## Fe-Pt-Pd-Ni compound FePtPdNi in P2/m, no. 10
PBEsol results
magnetic moment: 1.10 μB per atom

## sodium ferrite in R$\bar{3}$m, no. 166, under uniaxial strain of -0.8% in the [0001] direction
LDA results
magnetic moment: 0.25 μB per atom

## Mn-Sn compound Mn$_3$Sn in P6$_3$/mmc, no. 194, +1% isotropic strain within the (0001) plane
LAK results
magnetic moment: 2.36 μB per atom

## CrMn2AlN in P4/mmm, on the lattice of CrMn2GaN
rSCAN results
magnetic moment: 0.72 μB per atom